Crystal; System; Method; Result
gas-phase insertion TS for TiBr4 + GeH2 → Ti(GeH2Br)Br3; singlet reaction channel; ωB97X-D3(BJ); "distance between the Ti and Br atoms of the bond being broken 2.34 Å; Mayer bond order of the breaking Ti–Br bond 1.06; bond-forming Ti···Ge distance 3.73 Å; Mayer bond order (MBO) of the Ti–Ge bond being formed 0.04; bond-forming Ge···Br distance 2.80 Å; Mayer bond order (MBO) of the Ge–Br bond being formed 0.28"
an intermediate of the gas-phase ligand exchange TiBr4 + TiCl4 → TiBr3Cl + TiBrCl3; singlet, with both the old and the new bonds; ωB97X-D3(BJ); "titanium–bromine distance for the bond that the reaction cleaves 2.55 Å; Mayer bond order of the Ti–Br bond broken in the reaction 0.66; titanium–chlorine distance for the bond that the reaction cleaves 2.43 Å; Mayer bond order of the Ti–Cl bond broken in the reaction 0.62; d(Ti–Cl) for the bond formed by the reaction 2.42 Å; titanium-chlorine bond order from Mayer analysis for the bond that the reaction forms 0.64"